First-principles data

LiNbO3 [#12] | LDA | effective mass of electrons 1.22 m₀